First-principles data

Compound	Space group	Functional	Remark	Electron effective mass m* [m_0]
BaBiPO6	No. 149	r²SCAN	-	0.51
Cu4TiTe2S2	No. 42	r²SCAN	-	0.64
GaBAsSb	No. 9	HISS	-	0.25
ordered SnCdSe0.5Te1.5	No. 6	GGA-PBEsol	doubtful	0.22
ordered Mg0.25Cd0.5Zn0.25S	No. 6	GGA-PBEsol	-	0.17
ordered CdS0.25Te0.25Se0.5	No. 7	GGA-PBEsol	-	0.07
BaPbW2O8	I-4m2	r²SCAN	-	1.26
CrGeF6	No. 148	HISS	-	0.60
LaHTeSe	No. 6	r²SCAN	-	1.17
ordered NaCaAs0.5P0.5	No. 115	r²SCAN	doubtful	0.64
In2Al5P3As4	No. 160	r²SCAN	-	0.34
BiGaSeO6	No. 149	GGA-PBEsol	-	0.79
Ba3Hf2PbO9	No. 164	r2SCAN+rVV10	doubtful	0.65
In5ScN6	P31m	HSE	-	0.18
Sc2PbHfO6	R3	vdW-DF3-opt1	-	1.06
AlNbO4	No. 216	BLYP	-	2.71
BaTa2O6	No. 12	GGA-PBEsol	-	1.05
Ca7MgSi4	No. 215	r²SCAN	-	0.57
PbSn2ZnSe3S	No. 8	GGA-PBEsol	doubtful	0.37
Ba2SrO3	No. 164	GGA-PBEsol	-	0.51
InGaAl6N8	P3m1	r²SCAN	-	0.43
Ca2PtSe	No. 123	GGA-PBEsol	doubtful: two programs disagree under PBEsol	0.15
Zn2HgSeTe2	No. 8	GGA-PBEsol	doubtful: the gap is so narrow that the bands may be inverted	0.03
ordered AlTe0.5Se0.25S0.25	No. 160	N12	-	0.49